Calculated properties

Within hybrid DFT (HSE06), Pd in an interstitial position in cubic BN (remark: a lower state may be missing; not converged with the cell's size; less sure for a partly filled d or f shell; the host's gap may be too narrow; this method missed its lab check) is found to have an ε(2+/0) − Ev of 2.25 eV, an Ec − ε(2+/0) of 3.54 eV, an ε(0/2-) − Ev of 4.81 eV and an Ec − ε(0/2-) of 0.98 eV.
Within rev-vdW-DF2 + harmonic transition-state theory, inward P diffusion at stepped Ru(10-15) (1.0 P atoms/nm², from its most stable site on the surface to that 2.15 to 4.3 Å deep) (remark: not checked against measurements; a lower route may have been missed) is found to have a lg(k/s⁻¹) at 200 °C of -55.6, a lg(k/s⁻¹) at 300 °C of -43.8 and a lg(k/s⁻¹) at 400 °C of -35.5.